Calculated properties

1. CaMgCu2As2 in P-3m1: optPBE-vdW formation energy per atom -0.60 eV/atom
2. C42H24N16S2 in P-1: rVV10 formation energy per atom 0.07 eV/atom
3. CuF<sub>6</sub>Rb in #148: r²SCAN formation energy per atom -1.60 eV/atom
4. CoGeTa in #215: r²SCAN formation energy per atom -0.07 eV/atom